Simulation summary

Q: What does PBEsol on HSE06 geometries give for Mo replacing Hf in baddeleyite-type HfO2 (charge 0, spin 1, about C1 symmetry, nucleus: Hf with 7 O at 2.05 to 2.25 Å, 3.42 Å from the atom with the most spin) (remark: hardly checked against measurements for such a metal; the isotropic part lacks core polarization)?
A: The ¹⁷⁷Hf isotropic hyperfine parameter a_iso is 8.68 MHz and the b(¹⁷⁷Hf) in A∥ = a + 2b is 0.35 MHz.